First-principles data

- Rb2AgRhI6 [C2/m], no spin: r2SCAN+rVV10 density 5.12 g/cm³, cohesive energy 2.78 eV/atom
- BaMgGa [P4/nmm]: GGA-PBEsol density 4.36 g/cm³, states at Fermi level 0.82 per eV per atom
- Sr2ZnTeO6 [C2/m]: r2SCAN meta-GGA density 6.13 g/cm³, energy above competing phases 6 meV/atom, cohesive energy 4.67 eV/atom
- hexagonal tungsten ditelluride [P-6m2]: r2SCAN+D4 density 8.52 g/cm³, energy above competing phases 60 meV/atom; vs experiment: WTe2 (orthorhombic, Pmn21): density = 9.49 g/cm³
- cubic Sn4SbSe3 [Pm-3m]: r2SCAN meta-GGA density 6.28 g/cm³, cohesive energy 3.17 eV/atom, states at Fermi level 0.447 per eV per atom
- W2Os2Al11 [P-1]: r2SCAN meta-GGA density 7.58 g/cm³, cohesive energy 5.09 eV/atom, states at Fermi level 0.145 per eV per atom
- rhombohedral BaSi8 [R-3m]: r2SCAN meta-GGA density 2.98 g/cm³, energy above competing phases 86 meV/atom, cohesive energy 4.44 eV/atom, states at Fermi level 0.13 per eV per atom
- triclinic Sn4In3P3Se4 [P1]: r2SCAN meta-GGA density 5.41 g/cm³, energy above competing phases 61 meV/atom, cohesive energy 3.25 eV/atom
- tetragonal AlReSi [P4/nmm]: r2SCAN+rVV10 density 9.94 g/cm³, energy above competing phases -130 meV/atom, cohesive energy 6.04 eV/atom
- orthorhombic Pt3Cs2Se4 [Fmmm]: GGA-PBE density 6.85 g/cm³, energy above competing phases -21 meV/atom, cohesive energy 3.89 eV/atom
- triclinic Be2(BO3)(OH)·H2O [P1]: r2SCAN+rVV10 density 2.09 g/cm³, energy above competing phases -1 meV/atom, cohesive energy 5.37 eV/atom; vs experiment: Be2(BO3)(OH)(H2O) (berborite, 1T, P3): density = 2.05 g/cm³ (calculated from X-ray cell)
- cubic Pt2LiSb [Fm-3m]: r2SCAN meta-GGA density 13.55 g/cm³, cohesive energy 4.35 eV/atom, states at Fermi level 0.44 per eV per atom
- trigonal SnB2O3F2 [P3]: r2SCAN+rVV10 density 4.63 g/cm³, cohesive energy 5.77 eV/atom
- BrCl [Cmcm]: r2SCAN+rVV10 density 3.41 g/cm³, cohesive energy 1.53 eV/atom
- tetragonal CdAuCs3H4 [I4/mcm]: r2SCAN+rVV10 density 4.59 g/cm³, cohesive energy 2.08 eV/atom
- TiS2 [R-3m]: vdW-DF3-opt2 density 3.03 g/cm³, energy above competing phases 31 meV/atom, states at Fermi level 0.11 per eV per atom; vs experiment: TiS2 (hexagonal, P-3m1): density = 3.22 g/cm³